First-principles data

RuCuTi2 (space group No. 225) / HSE06 / formation energy per atom: -0.45 eV/atom
NaBiHf2O6 (space group No. 146), under uniaxial strain of +3% in the [11-20] direction / HSE06 / computed smallest direct gap: 4.495 eV
IrRhZnSn (space group F-43m) / r2SCAN-L / formation energy per atom: -0.32 eV/atom
lanthanum monogermanide (space group No. 11) / r2SCAN / average DOS within approximately ±0.4 eV of the Fermi level: 0.743 states/eV per atom / ω_max(Γ) of the simulation cell: 170.1 cm-1
YAg4Al (space group No. 216) / SevenNet-l3i5 (machine-learned potential) / Hill-averaged shear modulus GH: 21.16 GPa / E_VRH: 58.15 GPa / second-order elastic constant C11: 97.68 GPa / second-order elastic constant C12: 66.54 GPa / second-order elastic constant C44: 25.99 GPa / Voigt-Reuss-Hill Poisson ratio ν_VRH: 0.374
SnPtS2Se2 (space group No. 164) / OFR2 / computed smallest direct gap: 1.333 eV
Ti6Al3C2N (space group Cm), +2.4% biaxial strain in the (010) plane / AM05 / volume: 13.9 Å³ per atom
SnZrCl6 (space group No. 148) / HSE06 / calculated density: 2.998 g/cm^3 / average distance from each atom to its closest neighbor: 2.521 Å / a: 6.670 Å / cell length c: 18.23 Å / ⟨dNN⟩ (Cl site, 2-fold coordination): 2.666 Å